First-principles data

Sc$_{5}$Ga$_{2}$N$_{7}$ (R-3m); MACE-MPA-0 (machine-learned potential) (remark: without LO-TO splitting); top optical phonon: 626 cm⁻¹
FeCoNiPb (F-43m); PET-OMat-S (machine-learned potential) (remark: without LO-TO splitting); top optical phonon: 180 cm⁻¹
Sn2Ge2Se3Te (Pm); rev-vdW-DF2 (remark: without LO-TO splitting); top optical phonon: 205 cm⁻¹
AuIn$_{2}$ (P-3m1); DFT (LDA) (remark: without LO-TO splitting); top optical phonon: 150 cm⁻¹
PtCo3Si4 (R3); MACE-MPA-0 (machine-learned potential) (remark: without LO-TO splitting); top optical phonon: 377 cm⁻¹
Li$_{2}$TiO$_{3}$ (Immm), +1.12% shear strain between [001] and [100]; DFT-PBEsol (remark: without LO-TO splitting); top optical phonon: 617 cm⁻¹
Ta2MoC3 (I4/mmm); PET-OMat-S (machine-learned potential) (remark: without LO-TO splitting); top optical phonon: 659 cm⁻¹
1T-NbSe$_{2}$; optB88-vdW (remark: without LO-TO splitting); top optical phonon: 294 cm⁻¹
Hg$_{3}$Se$_{2}$ (P-42$_{1}$m); PET-MAD-S 1.6 (machine-learned potential) (remark: without LO-TO splitting); top optical phonon: 223 cm⁻¹
ZrTaSiN (R3m); MACE-MPA-0 (machine-learned potential) (remark: without LO-TO splitting); top optical phonon: 343 cm⁻¹
PtPdCo$_{4}$ (R-3m); PET-OMat-S (machine-learned potential) (remark: without LO-TO splitting); top optical phonon: 271 cm⁻¹
Ge$_{6}$SeTe$_{5}$ (Cm); PET-OMat-S (machine-learned potential) (remark: without LO-TO splitting); top optical phonon: 185 cm⁻¹